## amorphous oxide with a metal composition of In:Ga:Zn = 1:3:6, O atom (bonded to 2 Ga and 1 Zn at 1.81 to 1.97 Å), defect-free, quenched sample 7
HSE06 on r2SCAN geometries results
remark: such values missed their lab check; a learned potential made the glass
quadrupole coupling C_Q of ¹⁷O: 4.87 MHz